Calculated properties

An O vacancy defect adjacent to a Sc-on-Hf substitution in monoclinic hafnium oxide (P2₁/c) (defect charge +2, S = 1/2, O position (3 × Hf, d_avg = 2.08 Å), ~C1 point symmetry) was studied in r2SCAN on HSE06 geometries, where its net spin on all the Hf atoms equals -0.03 electrons, its net spin on all the O atoms equals 1.04 electrons and its net spin on all the Sc atoms equals -0.01 electrons.

Within r2SCAN, an O atom (bonded to 3 In and 1 Zn; 2.82 Å from the defect) at interstitial H (charge +1; as a hydroxyl; nearest metals Ga at 2.5 Å, In at 2.6 Å, In at 2.8 Å, In at 3.1 Å and In at 3.3 Å) in amorphous In-Ga-Zn-O (In:Ga:Zn = 3:2:1) (remark: such values missed their lab check; a learned potential made the glass) is found to have a quadrupole coupling C_Q of ¹⁷O of -2.50 MHz and a field-gradient asymmetry η of 0.75.

The Ag interstitial in Al₇ScN₈ (Cm) (ordered alloy, chemical potentials referenced to the elemental phases) was studied in HSE06 (remark: a lower state may be missing; not checked against measurements), where its formation energy with Fermi level in mid gap equals 5.75 eV, its most stable charge with Fermi level in mid gap equals 1 e, its formation energy with Fermi level at valence band top (charge +2) equals 3.02 eV and its formation energy with Fermi level at valence band top (charge +1) equals 3.08 eV.

A Hf-on-Y substitution adjacent to a Hf-on-Y substitution in cubic yttrium oxide (charge -1, spin 1/2, on the Y site with 6 O at a mean 2.28 Å and the Y site with 6 O at a mean 2.28 Å, about C1 symmetry, nucleus: Y with 6 O at 2.28 to 2.36 Å, 3.84 Å from the atom with the most spin) was studied in PBEsol on HSE06 geometries (remark: hardly checked against measurements for such a metal; the orbital term is left out, and may be large; the isotropic part lacks core polarization), where its isotropic ⁸⁹Y hyperfine coupling a equals -33.0 MHz and its axial ⁸⁹Y hyperfine coupling b (A∥ = a + 2b) equals -1.57 MHz.

Within HSE06 ΔSCF on r2SCAN geometries, a hydroxyl's O at an O vacancy holding two H (charge +2) in amorphous In-Zn-O with In:Zn = 5:1 (remark: a learned potential made the glass; without the cell's charged background, about 0.2 eV higher per unit of positive charge; some sites include a lasting rearrangement of the glass) is found to have a core-level O 1s binding-energy shift (relative to its element's mean in the defect-free film, mean over 7 sites) of 1.55 eV, a core-level O 1s binding-energy shift (relative to its element's mean in the defect-free film, lowest of 7 sites) of 1.22 eV and a core-level O 1s binding-energy shift (relative to its element's mean in the defect-free film, highest of 7 sites) of 1.83 eV.

Within PBEsol, the band of the bend of SnH bonded to three Si (2 modes per cell) at the reacting site after the step GeH4(g) → GeH3* + H* (at the two atoms of one dimer (bare Si and bare Sn)) on bare silicon (001) surface with a 2×1 reconstruction (slab model with a cell area of 2.4 nm²) (remark: the product may have lower forms) is found to have a harmonic wavenumber (intensity-weighted mean) of 443 cm-1.

BAs (F-43m) at 6.25% Se occupancy of the As site (2.3×10²¹ Se atoms per cm³) (neutral dopants in a periodic supercell, undoped r2SCAN lattice parameters, without SOC) was studied in r2SCAN (remark: not checked against measurements), where its Fermi level above the conduction band edge (undoped host with as many electrons in jellium) equals 0.442 eV.

Within RPBE ΔSCF on r2SCAN+rVV10 geometries, a C atom (bonded to 3 H and C; one of 4 alike) of intact adsorbed Hf(NEtMe)4 on clean Cu(111) (surface coverage 0.67 nm⁻²) (remark: its lab check passed, but had no case like this; the hole is probably overscreened in this small cell; a charge-transfer final state, so the main line may lie higher) is found to have a core-level C 1s binding energy (from the Fermi level, calibrated to one measured line) of 285.65 eV.

Within r2SCAN+rVV10, the reaction Si-O + HCl → Si-Cl + H-O of one molecule with one Si-O bond in bond-switching model of amorphous SiO₂ at normal density (one site chosen for a low-lying TS, d(Si–O) = 1.64 Å, ∠Si–O–Si = 113°, 4 O on the attacked Si, 2 Si on the leaving O) (remark: not checked against measurements; the glass is a bond-switching model) is found to have an energy of the molecule beside the bond before it reacts (relative to the free gas and the empty glass) of -0.33 eV.

Within harmonic transition-state theory on r2SCAN+rVV10//rev-vdW-DF2, the reaction cyclo[C(O)CCH2CHCHCHCHCH]* + O* → cyclo[C(O)CCH2CHCHCCHCH]* + OH* on Rh(100) (remark: the same calculation in rev-vdW-DF2 missed its lab check on barriers; a lower path, on which other bonds change too, may exist) is found to have a log10 of the forward rate constant in s⁻¹ (200 °C, per site at unit coverages) of -1.4, a log10 of the forward rate constant in s⁻¹ (300 °C, per site at unit coverages) of 1.1, a log10 of the forward rate constant in s⁻¹ (400 °C, per site at unit coverages) of 2.8 and a log10 of the backward rate constant in s⁻¹ (300 °C, per site at unit coverages) of -0.6.

Within TASK, an O vacancy with 2 N in place of 2 O beside it near the interface of amorphous Al2O3 on β-Ga2O3(-201) (β-Ga₂O₃, 1.1 Å from interface 1) (remark: one site in one model; a metastable level in HSE06; involves a charge at which two N have bonded as N2 or its anion; the defect moves or rebonds away from this site; includes a wider rearrangement of the stack; the same calculation in HSE06 missed its lab check) is found to have a transition level above valence band of β-Ga2O3 (+6/+5) of 1.21 eV, a transition level above valence band of β-Ga2O3 (+5/+4) of 0.95 eV and a transition level above valence band of β-Ga2O3 (+4/+3) of 1.24 eV.

Clᵢ migration in NbB₂ (niobium diboride) (P6/mmm) (along the slowest direction, in the (001) plane) was studied in r2SCAN+rVV10 + harmonic transition-state theory on rescaled r2SCAN geometries and vibrations (remark: not checked against measurements; the real crystal is probably full of vacancies, unlike this ideal one; the small cell strains the interstitial, raising its energy; the small cell strains the saddle, raising its energy; most of the impurity would be trapped at vacancies, so a measured diffusivity would be lower), where its log10 of the diffusivity in m²/s (100 °C) equals -17.2, its log10 of the diffusivity in m²/s (400 °C) equals -12.6, its log10 of the diffusivity in m²/s (800 °C) equals -10.5, its activation energy of diffusion (Arrhenius slope at 400 °C) equals 0.76 eV and its log10 of the diffusion prefactor D0 in m²/s (400 °C) equals -6.9.

A N-on-O substitution adjacent to a Mg-on-In substitution in bixbyite indium oxide (Ia3̄) (q = +2, S = 1, 6-coordinate In site, mean In–O distance 2.19 Å, near-C1 symmetry) was studied in HSE06 (remark: such values missed their lab check; not corrected for spin contamination), where its zero-field splitting D (spin-spin part only) equals 35635 MHz and its size of the zero-field splitting E (spin-spin part only) equals 231 MHz.

A periodically ordered alloy containing 1 Si_N per 8 N lattice sites in AlN (aluminum nitride) (P6₃mc) (wurtzite, charge-neutral Al₈N₇Si supercell, space group P3m1, uniaxial tension along [0001], other stress components relaxed) was studied in r2SCAN, where its strain energy (at 10.6% tensile strain) equals 108.6 meV/atom and its strain energy (at 11.2% tensile strain) equals 119.8 meV/atom.

Within DD-PBE0 on HSE06 geometries, an Y-on-Hf substitution adjacent to an Al-on-Zr substitution in HfZrO₄ (HZO) (Pc) (polar orthorhombic phase, Hf and Zr in alternate (001) planes, charge -1, spin 1/2, about C1 symmetry, nucleus: Zr with 7 O at 2.03 to 2.31 Å, 4.67 Å from the atom with the most spin) (remark: this charge is never the stable one; the isotropic part is numerically unsure by about 3 MHz; the isotropic part lacks core polarization) is found to have an isotropic ⁹¹Zr hyperfine coupling a of -2.83 MHz.

A N-on-O substitution adjacent to a Hf-on-La substitution in A-type lanthanum oxide (charge state -2, 4-coordinated O site, C1 but close to Cs symmetry) was studied in RPBE at r2SCAN's lattice, where its bond length N-Hf (at the defect) equals 2.030 Å.

Within HSE06, Mo on Zr's site in ZrO2 (Pca21) (remark: less sure for a partly filled d or f shell; a charge may not be stable; the host's gap may be too narrow) is found to have a transition level above valence band (+2/+1) of 2.35 eV, a transition level below conduction band (+2/+1) of 3.18 eV, a transition level above valence band (+1/0) of 2.59 eV and a transition level below conduction band (+1/0) of 2.94 eV.

The etch step (*N)2(*NH)SiH + HF(g) + H2O(g) → (*N)(*NH)SiHF + *NH + H2O(g) (HF breaking the Si-N back bond (to *N), with H2O as the proton's relay) on β-Si₃N₄(0001) with 6.0 × 10¹⁴ Si-H and 6.0 × 10¹⁴ NH cm⁻² (lateral cell size: 1.50 nm²) was studied in rev-vdW-DF2//r2SCAN+rVV10 (remark: not checked against measurements), where its co-adsorption energy of both molecules before reaction (negative if bound) equals -0.93 eV, its reaction energy (from the separated reactants to the separated products) equals 0.08 eV, its reaction energy (from the separated reactants to the separated products, at the best site found) equals -0.39 eV and its reaction energy (from the separated reactants to the adsorbed products, before desorption) equals -0.20 eV.

Within PBE0-D3(BJ)//ωB97X-D3(BJ), the gas-phase reaction Al(CH3CH(CH3)O)(CH3)2 + Si(NH2)(OSiH3)3 → Al(CH3CH(CH3)O)(CH3)(NH2) + Si(CH3)(OSiH3)3 (second reactant: a molecular model of an amino group on oxide; surface modeled: silicon oxynitride) (remark: not checked against measurements) is found to have an activation enthalpy at 298 K (from separated reactants, singlet path) of 12.7 kJ/mol.

Cl atom transfer from adsorbed SiBrCl₂ to the Si-terminated Mo₅Si₃(110) surface, leaving SiBrCl* was studied in harmonic transition-state theory on r2SCAN+rVV10//rev-vdW-DF2 (remark: the same calculation in rev-vdW-DF2 missed its lab check on barriers), where its log10 of the forward rate constant in s⁻¹ (200 °C) equals 9.4, its log10 of the forward rate constant in s⁻¹ (300 °C) equals 10.0, its log10 of the forward rate constant in s⁻¹ (400 °C) equals 10.5 and its log10 of the backward rate constant in s⁻¹ (300 °C, per site at unit coverages) equals 2.0.

Within r2SCAN+rVV10, the etch step (*Ge)(*GeH)2Ge(OH) + H2O(g) → (*Ge)(*GeH)Ge(OH)2 + *GeH2 (H2O breaking the Ge-Ge chain bond) on hydrogen-terminated germanium (110) with one Ge-H bond per top-layer atom (lateral cell size: 1.36 nm²) (remark: its k-points omit Γ, so the gap may be too wide) is found to have a highest occupied level of the slab (before the step, relative to vacuum) of -5.13 eV and a lowest unoccupied level of the slab (before the step, relative to vacuum) of -3.00 eV.

A Zn vacancy defect adjacent to an Al-on-Ga substitution in InGaZnO₄ (IGZO) (P2/m) (no cation disorder, net spin moment per supercell 1 μB in charge state -1 and 0 μB in charge state -2) was studied in r2SCAN (remark: one charge is never the lowest (negative U); such values missed their lab check), where its effective phonon energy (charge -1, along the -1/-2 configuration coordinate) equals 29 meV, its relaxation energy (charge -2, from the geometry of charge -1) equals 0.40 eV, its Huang Rhys factor (charge -2, from the geometry of charge -1) equals 8.0, its effective phonon energy (charge -2, along the -1/-2 configuration coordinate) equals 33 meV and its emission width at 0 K (electron capture at charge -1) equals 0.36 eV.

an S-treated OSi2≡Si dangling bond near the interface of the HfO₂/SiO₂ bilayer on Si(001) (0.5 Å from the bottom SiO₂/Si(001) interface (interface 4), on the Si side) was studied in HSE06 (remark: one site in one model; its depth differs with its charge), where its net spin moment (charge state -1) equals 0.00 μB, its length of the S atom's shortest bond, to Si (charge state -1) equals 2.021 Å and its intrinsic atomic orbital (IAO) charge of the S atom (charge state -1) equals -0.68 e.

Within rev-vdW-DF2, an ordered monolayer of the amine C4H11N (R-NH2 → RNH2*, R = butyl) on clean Ru(101̄0) (Γ = 4.36 molecules nm⁻², 1/cell) is found to have a number of gauche bonds in the tails of 0 per cell, a mean number of bonds to the surface of 1 per molecule and a bond length from the molecule's N to the surface's Ru of 2.20 Å.

aqueous-phase scission of the silicon–oxygen bond in Si(OH)₂F-OSiH₃ (a molecular model for SiO₂) by the HF₂⁻ ion (with 2 extra explicit water molecules and 1 M etchant, via an associative route) was studied in ωB97M-V/SMD//B3LYP-D4 (remark: this method missed its lab check), where its electronic energy of the reactant complex relative to the separated reactants equals -54.7 kJ/mol, its electronic energy of the first transition state relative to the separated reactants (Si-F forms) equals -40.9 kJ/mol, its electronic energy of the first intermediate relative to the separated reactants (adduct) equals -62.3 kJ/mol, its electronic energy of the second intermediate relative to the separated reactants (adduct) equals -41.7 kJ/mol and its electronic energy of the product complex relative to the separated reactants equals -76.5 kJ/mol.

the elementary step CH₃OH* → CH₃O* + H* on Ir(211) precovered with 1.6 cyclopentadienyl groups per nm² (periodic surface cell of 1.82 square nanometres) was studied in RPBE//rev-vdW-DF2, where its activation barrier from the adsorbed reactant equals 0.49 eV and its reverse activation barrier from the separately adsorbed products equals 1.20 eV.

Within r2SCAN+rVV10, (0001)-oriented wurtzite-type Zn₀.₆₇Mg₀.₃₃O between N-terminated WN(0001) electrodes at zero bias (8 cation monolayers, alloy ordered with zigzag chains of the minor cation, misfit taken up by straining the NiAs-type WN, atomically abrupt interfaces, no domain walls) (remark: not checked against measurements) is found to have a lower principal strain of the electrode to fit the film (positive if tensile) of -0.8 % and a higher principal strain of the electrode to fit the film (positive if tensile) of -0.8 %.

Within r2SCAN, an In atom (bonded to 5 O and 1 H; to 6 O without the defect; 1.88 Å from the defect) at an O vacancy holding two H (charge 0; as two H on metals; the missing O was bonded to 2 In and 2 Zn; nearest metals Zn at 2.1 Å, In at 2.3 Å, In at 2.5 Å, In at 3.0 Å and Zn at 3.3 Å) in amorphous In-Zn-O with In:Zn = 2:1 (remark: such values missed their lab check, which had only other elements; a learned potential made the glass; includes a lasting rearrangement of the glass) is found to have a quadrupole coupling C_Q of ¹¹⁵In of -165 MHz and a field-gradient asymmetry η of 0.51.

Within LC-ωPBE-D3(BJ)/SMD//B3LYP-D4, aqueous-phase scission of the silicon–oxygen bond in Si(OSiH₃)F₂-OSiH₃ (a molecular model for SiO₂) by the HF₂⁻ ion (6 additional explicit water molecules, 1 M etchant, associative pathway, not the lowest path found) (remark: this method missed its lab check) is found to have a Gibbs energy barrier at 25 °C (largest rise from the reactants or any minimum reached first) of 39.8 kJ/mol.

the metathesis reaction TiH₂Br₂ + SiH₄ → TiH₃Br + SiH₃Br in the gas phase was studied in CCSD(T)//ωB97X-D3(BJ) (remark: not checked against measurements), where its reaction enthalpy at 298 K equals 135.5 kJ/mol.

Within r2SCAN ΔSCF on r2SCAN+rVV10 geometries, a C atom (in C3H9Si; bonded to 3 H and Si; one of 2 alike) of reacted SiMe3(OMe) (split into C3H9Si (on Si and Ti) and CH3O (on Ti)) on clean C54-TiSi₂(001) (surface coverage 0.64 nm⁻²) (remark: not checked against measurements; the thin slab distorts; the surface is metastable, as it has a lower form; other products may be lower) is found to have a core-level C 1s binding-energy shift (relative to C bonded to 3 H and Si in gaseous SiMe3(OMe), after adding the adsorbate-free surface's work function) of -1.83 eV, an initial-state part of the C 1s shift (relative to C bonded to 3 H and Si in gaseous SiMe3(OMe), after adding the adsorbate-free surface's work function) of 0.31 eV and a final-state (screening) part of the C 1s shift (relative to C bonded to 3 H and Si in gaseous SiMe3(OMe), after adding the adsorbate-free surface's work function) of -2.14 eV.

Within one-shot HSE06 on r2SCAN+rVV10 orbitals and geometries, a (001)-oriented freestanding β-Ga₂O₃ (C2/m) film 5 cation layers thick (Miller indices referred to a 12.2 × 3.0 × 5.8 Å cell, clean surface) (remark: not checked against measurements; the k-mesh can miss a band edge) is found to have an electron affinity (from the bulk band edge, face with the higher vacuum level) of 6.40 eV.